DFT results

Crystal & Space group & Case & Method & Remark & Result \\
\hline
Pt$_3$TiSi$_6$ & P3m1, trigonal & neutral Pt self-interstitial, 30-atom simulation cell & DFT-LDA & - & density of electronic states g(E) within roughly 0.4 eV on either side of the Fermi level 0.359 states/eV per atom \\
Ti6Co7Al16 & Fm-3m & - & hybrid DFT (HSE06) & - & density of electronic states g(E) within roughly 0.4 eV on either side of the Fermi level 0.533 states/eV per atom \\
AuPd$_5$Sr$_8$ & I$\bar{4}$, tetragonal & - & TM & - & density of electronic states g(E) within roughly 0.4 eV on either side of the Fermi level 0.493 states/eV per atom \\
ScHfZr6 & Amm2 & neutral Hf-on-Sc antisite, 32-atom cell & DFT (PBEsol) & - & density of electronic states g(E) within roughly 0.4 eV on either side of the Fermi level 1.008 states/eV per atom \\
Ge$_5$Se$_5$S & Cm, monoclinic & - & hybrid DFT (HSE06) & - & density of electronic states g(E) within roughly 0.4 eV on either side of the Fermi level 0.323 states/eV per atom \\
Ti$_5$HfC$_3$N$_3$ & P4mm, tetragonal & neutral vacancy on the N sublattice (site 2 of 3), 48-atom simulation cell & HISS & - & density of electronic states g(E) within roughly 0.4 eV on either side of the Fermi level 0.232 states/eV per atom \\
Ru$_2$BiScO$_6$ & R3, rhombohedral & - & BEEF-vdW & doubtful: the average over energy may be far from the value at the Fermi level itself, and can even change the other way & density of electronic states g(E) within roughly 0.4 eV on either side of the Fermi level 0.692 states/eV per atom \\
HgSn$_2$Pb$_3$Te$_6$ & P$\bar{1}$, triclinic & - & HISS & - & density of electronic states g(E) within roughly 0.4 eV on either side of the Fermi level 0.172 states/eV per atom \\
cobalt(II) selenide & P$\bar{3}$m1, trigonal & - & rVV10 & - & density of electronic states g(E) within roughly 0.4 eV on either side of the Fermi level 1.063 states/eV per atom \\
Al$_3$AgSc$_4$ & Pmmm, orthorhombic & neutral vacancy on the Sc sublattice (next to 2 Ag and 6 Al), 32-atom simulation cell & r2SCAN+SOC & - & density of electronic states g(E) within roughly 0.4 eV on either side of the Fermi level 0.626 states/eV per atom \\
Ni$_3$MnS$_4$ & P$\bar{4}$3m, cubic & Ag-for-Mn substitution, 1 in every 4 substituted & DFT (PBEsol) & - & density of electronic states g(E) within roughly 0.4 eV on either side of the Fermi level 0.741 states/eV per atom; spin polarization near the Fermi level 0.70 %; cell spin magnetic moment 1.981 Bohr magnetons; maximum local spin moment 0.178 Bohr magnetons \\
NiAs-type IrSn & P63/mmc & Bi substituting for Ir, 16.7% Bi & hybrid DFT (HSE06) & - & density of electronic states g(E) within roughly 0.4 eV on either side of the Fermi level 0.368 states/eV per atom \\
Zr3Cr2N5 & C2/m & neutral Cr vacancy, 30-atom cell & DFT (r2SCAN) & - & density of electronic states g(E) within roughly 0.4 eV on either side of the Fermi level 0.255 states/eV per atom; spin polarization near the Fermi level -1.82 %; cell spin magnetic moment 11.66 Bohr magnetons; maximum local spin moment 2.450 Bohr magnetons \\
CoZr$_2$Hf & Cmc2$_1$, orthorhombic & - & OFR2 & - & density of electronic states g(E) within roughly 0.4 eV on either side of the Fermi level 1.208 states/eV per atom \\
Pd$_4$MgAs$_2$ & P1, triclinic & neutral Pd self-interstitial, 28-atom simulation cell & DFT-LDA & - & density of electronic states g(E) within roughly 0.4 eV on either side of the Fermi level 0.362 states/eV per atom \\
Sn$_2$Ir & Fm$\bar{3}$m, cubic & Co-for-Ir substitution, 1 in every 8 substituted & SCAN & - & density of electronic states g(E) within roughly 0.4 eV on either side of the Fermi level 0.439 states/eV per atom \\
In3SbTe2 & P-3m1 & P substituting for Te, 1 in 8 & hybrid DFT (HSE06) & - & density of electronic states g(E) within roughly 0.4 eV on either side of the Fermi level 0.264 states/eV per atom \\
D022 niobium trialuminide & I4/mmm, tetragonal & Sc-for-Nb substitution, 20% Sc doping & rev-vdW-DF2 & - & density of electronic states g(E) within roughly 0.4 eV on either side of the Fermi level 0.294 states/eV per atom \\
SnGa$_4$Zn$_3$Ca$_2$ & P$\bar{4}$m2, tetragonal & neutral vacancy on the Ga sublattice (site 2 of 3), 30-atom simulation cell & DFT (r2SCAN) & - & density of electronic states g(E) within roughly 0.4 eV on either side of the Fermi level 0.269 states/eV per atom \\
Hf4Co2Ni2Si5Ge3 & Cm & - & DFT (r2SCAN) & - & density of electronic states g(E) within roughly 0.4 eV on either side of the Fermi level 0.354 states/eV per atom; ΔH$_{mix}$ relative to Hf$_2$CoNiSi$_4$ (Pm) and Hf$_2$CoNiGe$_4$ (Pm) 11.13 meV per atom \\
HfNi2As2 & P-3m1 & neutral As vacancy, 30-atom cell & OFR2 & - & density of electronic states g(E) within roughly 0.4 eV on either side of the Fermi level 0.647 states/eV per atom \\
GaPtBa & P2$_1$3, cubic & - & DFT (r2SCAN) & - & density of electronic states g(E) within roughly 0.4 eV on either side of the Fermi level 0.584 states/eV per atom \\
WNb$_5$Ta & Cm, monoclinic & - & DFT (r2SCAN) & - & density of electronic states g(E) within roughly 0.4 eV on either side of the Fermi level 1.187 states/eV per atom; ΔH$_{mix}$ relative to Ta$_6$W (C2/m) and Nb$_6$W (C2/m) 3.931 meV per atom \\
InAuCa & Pnma, orthorhombic & Pb-for-In substitution, 12.5% Pb doping & DFT (PBEsol) & - & density of electronic states g(E) within roughly 0.4 eV on either side of the Fermi level 0.463 states/eV per atom \\
Al$_3$Cu$_2$Y & P6/mmm, hexagonal & - & SG4 & - & density of electronic states g(E) within roughly 0.4 eV on either side of the Fermi level 0.284 states/eV per atom \\
Al$_4$CoRh$_2$ & P4/mmm, tetragonal & Ag-for-Rh substitution (site 1 of 2), 1 in every 8 substituted & HISS & - & density of electronic states g(E) within roughly 0.4 eV on either side of the Fermi level 0.275 states/eV per atom \\
BaCuSn & P63/mmc & neutral Sn vacancy, 24-atom cell & r2SCAN+SOC & - & density of electronic states g(E) within roughly 0.4 eV on either side of the Fermi level 0.590 states/eV per atom \\
Sn$_2$Ni$_3$Au$_2$ & R$\bar{3}$m, rhombohedral & neutral vacancy on the Ni sublattice (14-fold site), 28-atom simulation cell & hybrid DFT (HSE06) & - & density of electronic states g(E) within roughly 0.4 eV on either side of the Fermi level 0.341 states/eV per atom \\
K2NaZnF6 & I4/m & Sr substituting for K, 1 in 6 & HISS & - & density of electronic states g(E) within roughly 0.4 eV on either side of the Fermi level 0.318 states/eV per atom \\
Ni$_{12}$Co$_5$Fe & Cmmm, orthorhombic & neutral vacancy on the Co sublattice (site 3 of 3), 36-atom simulation cell & HSE12s & - & density of electronic states g(E) within roughly 0.4 eV on either side of the Fermi level 0.293 states/eV per atom; spin polarization near the Fermi level -22.70 %; cell spin magnetic moment 47.78 Bohr magnetons; maximum local spin moment 3.511 Bohr magnetons \\
TiAl3-type Pd3In & I4/mmm & - & SCAN & doubtful: the average over energy may be far from the value at the Fermi level itself, and can even change the other way & density of electronic states g(E) within roughly 0.4 eV on either side of the Fermi level 0.530 states/eV per atom \\
SnSc$_2$Mg & P4/mmm, tetragonal & neutral Mg on the Sc site, 32-atom simulation cell & DFT (PBEsol) & - & density of electronic states g(E) within roughly 0.4 eV on either side of the Fermi level 0.900 states/eV per atom \\